According to r2SCAN+rVV10 with HSE06 band edges, ZrOS(100) (P213) covered by BaZrO3(100) (Pm-3m), fit 2 has a valence offset (film less substrate) of -1.50 eV and a conduction offset (film less substrate) of -0.308 eV.
According to r2SCAN+rVV10 with HSE06 band edges, BeTe(111)A (F-43m) with a HfTe2(0001) (P-3m1) overlayer, fit 3 (remark: this method failed a lab check: a barrier's change between two metals on one substrate) has an electron barrier of 2.36 eV and a hole barrier of 0.0227 eV.
According to r2SCAN+rVV10, a film of CaS(100) (Fm-3m) on HfO2(001) (P42/nmc) has a work of separation of 0.568 J/m², a shortest distance across of 2.55 Å and an interface dipole of -0.452 eV.
At the r2SCAN+rVV10 level, a film of Bi2Se3(0001) (R-3m) on Bi2Te2S(0001) (R-3m) shows a work of separation of 0.304 J/m², a shortest distance across of 3.75 Å and an interface dipole of 0.185 eV.
At the r2SCAN+rVV10 level, a film of CdF2(111) (Fm-3m) on AlPO4(0001) (P3121) shows a shortest distance across of 1.70 Å.
According to r2SCAN+rVV10, a film of Cu3Al(001) (Pmmn) on ZrN(100) (Fm-3m) has a work of separation of 2.09 J/m², a shortest distance across of 2.12 Å and a contact potential of 2.61 eV.
At the r2SCAN+rVV10 level, a film of ZrTe2(0001) (P-3m1) on CdBr2(0001) (P63mc) shows a shortest distance across of 3.99 Å and an interface dipole of 0.0722 eV.
At the r2SCAN level, Lu2Hf2Ti2Ga3N3 (001) in Cmc21 shows a surface energy of 2.04 J/m2.